When the removal of one surface atom as CuI(g) on Cu(100) + 11.8 I/nm² (adsorbed on the bare surface) (1.01 nm² surface cell) is calculated with r2SCAN+rVV10 (remark: not checked against measurements; a rebuilt layer, which a real surface needn't reach; an upper bound; r2SCAN+rVV10's magnetism here may be an artefact), the removal energy (at the easiest site found, with any ligands taken from the surface) is 2.57 eV.
We ran r2SCAN + transition-state theory with a kT/h prefactor on an O vacancy near the interface of amorphous Al2O3 on β-Ga2O3(-201) (1.0 Å into the amorphous Al2O3 from interface 2, total charge +1, reaction: H in the O vacancy → the vacancy + H on a nearby anion) (remark: one path at one site in one model; not checked against measurements) and found that its log10 of the zero-point-corrected forward rate per second (at 125 °C) is -24.9 and its log10 of the zero-point-corrected forward rate per second (at 400 °C) is -9.2.